{"formula": "InGaZnO4 (amorphous, quench rate = 270 K/ps)", "case": "Ga atom (neighbours O at 1.83, 1.86 and 1.86 Å; H at 1.63 Å; nearest metal Zn at 2.90 Å; 1.63 Å from the defect) at an O vacancy holding one H (charge +1; as H on metal; the missing O was bonded to 2 In, 1 Ga and 1 Zn; nearest metals Ga at 1.8 Å, In at 2.2 Å, In at 2.3 Å, Zn at 2.4 Å and In at 3.6 Å)", "xc": "HSE06 on r²SCAN geometries", "remark": "such values missed their lab check; a learned potential made the glass", "C_Q (e²qQ/h) of ⁷¹Ga [MHz]": 15.1, "EFG asymmetry parameter η": 0.58}